Simulation summary

Formula & Case & Method & Remark & Reaction enthalpy at 298 K [eV] \\
\hline
reaction Ti(N(CH3)2)3Cp(g) + 5/2 SiH2Cl2(g) → TiSi2(s) + CpH(g) + 3 CH3NCH2(g) + 1/2 SiCl2(g) + 3/2 H2(g) + 4 HCl(g) & - & ωB97M-V with measured sublimation enthalpies and rev-vdW-DF2's formation energy of the solid & this method missed its lab check & 6.75 \\
reaction Ti(C6H6)2(g) + 3/2 SiH3Cl(g) → TiSi(s) + 2 C6H6(g) + 1/2 SiHCl3(g) + 2 H2(g) & - & ωB97M(2) with measured sublimation enthalpies and rev-vdW-DF2's formation energy of the solid & the same calculation in ωB97M-V missed its lab check & -1.84 \\
reaction Ir(CH2CHCHCH2)Cp(g) + 31/10 N2H4(g) → Ir(s) + 31/5 HCN(g) + 3 H2(g) + 14/5 CH4(g) & - & CCSD(T) with measured sublimation enthalpies & - & 0.49 \\
reaction 1/3 AlH3(N(CH3)3)(g) + 1/3 [CuI]3(g) → Cu(s) + 1/3 AlI3(g) + 1/3 N(CH3)3(g) + 1/2 H2(g) & - & ωB97M(2) with measured sublimation enthalpies & the same calculation in ωB97M-V missed its lab check & -0.36 \\
reaction Ni(tmeda)Cl2(g) + 6 [AlH(CH3)2]2(g) → NiAl3(s) + 7 Al(CH3)3(g) + 2 Al(CH3)2Cl(g) + CH3N(CH3)CH2CH2NCH2(g) + 13/2 H2(g) & tmeda: tetramethylethylenediamine & ωB97M-V with measured sublimation enthalpies and rev-vdW-DF2's formation energy of the solid & this method missed its lab check & 1.72 \\
reaction Pt(acac)2(g) + 23 H2O2(g) → Pt(s) + 10 CO2(g) + 30 H2O(g) & acac: acetylacetonate & ωB97M-V with measured sublimation enthalpies & this method missed its lab check & -76.31 \\
the reaction 2 Ni(iPr-amd)2(g) + 5 Al(CH3)3(g) → Ni2Al3(s) + 2 Al(iPr-amd)(CH3)2(g) + 2 CH3CHCH2(g) + 2 CH3CCH(g) + 2 CH3CN(g) + 2 CH2NH(g) + 4 C2H2(g) + 23/2 H2(g) + CH4(g) & iPr-amd: N,N'-diisopropylacetamidinate & ωB97M-V with measured sublimation enthalpies and rev-vdW-DF2's formation energy of the solid & this method missed its lab check & 13.09 \\
reaction 5 MoH2Cp2(g) + 9 SiH2Cl2(g) → Mo5Si3(s) + 10 CpH(g) + 6 SiHCl3(g) + 6 H2(g) & - & ωB97M-V with measured sublimation enthalpies and rev-vdW-DF2's formation energy of the solid & this method missed its lab check & -5.69 \\